r²SCAN run on Ba2PdAgAl6 (R-3m) finished: average interband ε₂ between 800 and 2500 nm = 31
r²SCAN+rVV10 run on La5GeS5 (No. 12) finished: average interband ε₂ between 800 and 2500 nm = 3.2
r²SCAN run on Ca2IrCuGa (Imm2) finished: average interband ε₂ between 800 and 2500 nm = 27
r²SCAN run on Ru2La5Sb (No. 140) finished: average interband ε₂ between 800 and 2500 nm = 36
r²SCAN run on RuLa2Sr (No. 160) finished: average interband ε₂ between 800 and 2500 nm = 28
r²SCAN run on ScPd8Sb2 (Immm) finished: average interband ε₂ between 800 and 2500 nm = 38
r²SCAN run on Zn12Rh5La2 (No. 166) finished: average interband ε₂ between 800 and 2500 nm = 52
r²SCAN+rVV10 run on SnSbTe3 (No. 11) finished: average interband ε₂ between 800 and 2500 nm = 15
r²SCAN run on CuScSi (No. 62) finished: average interband ε₂ between 800 and 2500 nm = 28
r²SCAN run on InZr3N (No. 127) finished: average interband ε₂ between 800 and 2500 nm = 29
r²SCAN+rVV10 run on IrPd3Se8 (No. 166) finished: average interband ε₂ between 800 and 2500 nm = 22
r²SCAN run on InHf2B (No. 194) finished: average interband ε₂ between 800 and 2500 nm = 27